Calculated properties

At the BEEF-vdW level, AlBrI2 (P-1) shows a calculated direct gap E_g,dir of 3.213 eV.
According to rev-vdW-DF2, bismuth diselenide (BiSe2) (C2/m) (-1.2% uniaxial strain along [010]) has a reciprocal of the direction-averaged inverse hole effective mass of 0.219 m_e, an energy relative to the unstrained structure of 0.709 meV/atom and a σ_uniaxial (tensile > 0) of -0.660 GPa.
According to HSE, AgPbSeF (P4/nmm) (-2% biaxial strain in the (001) plane) has a calculated direct gap E_g,dir of 2.401 eV, an energy relative to the unstrained structure of 5.107 meV/atom and an average in-plane stress (tensile positive) of -1.921 GPa.
According to MACE-MPA-0 (machine-learned potential), ZnCoC4N4Se4 (I-4) has an elastic stiffness c44 of 6.59 GPa, a Poisson's ratio ν_H in the Hill approximation of 0.225, an isotropic aggregate V_P of 2.002 km s⁻¹, an aggregate shear-wave velocity V_S of 1.193 km s⁻¹ and an elastic-constant Debye temperature T_D of 137.4 K.
According to HSE12, ZrMoS2Te2 (P-6m2) has a density of states N(E) averaged over approximately E_F ± 0.2 eV of 0.391 states/eV per atom.
At the GGA-PBEsol level, NiW8 (I4/mmm) shows a density of states N(E) averaged over approximately E_F ± 0.2 eV of 0.794 states/eV per atom.
At the GGA-PBEsol level, Pd2Pb (P63/mmc) (-2% biaxial strain in the (0001) plane) shows an energy relative to the unstrained structure of 13.46 meV/atom and an average in-plane stress (tensile positive) of -6.262 GPa.
According to rev-vdW-DF2, NiC2N2SeS (Cm) (spins up-up-down) has a total magnetic moment per atom of 0.1 Bohr magnetons per atom.